{"formula": "non-crystalline InGaZnO4 formed by cooling at 3 kelvin per picosecond", "case": "H atom (neighbours In at 2.02 Å (which has 5 O), Ga at 2.13 Å (5 O); nearest O at 2.24 and 2.34 Å) with the most spin in its sphere at interstitial H (charge 0; as H on metal; nearest metals In at 2.0 Å, Ga at 2.1 Å, Ga at 2.7 Å, Ga at 2.7 Å and In at 2.8 Å)", "xc": "DFT-r2SCAN", "remark": "a learned potential made the glass; the structure isn't a minimum in HSE06; this form is never the stable one in HSE06", "isotropic hyperfine constant A_iso of ¹H [MHz]": 1087, "principal hyperfine parameter Aii of ¹H (smallest in magnitude) [MHz]": 1082, "intermediate-magnitude principal value of the ¹H hyperfine tensor [MHz]": 1085, "principal value of A(¹H) with the largest magnitude [MHz]": 1094}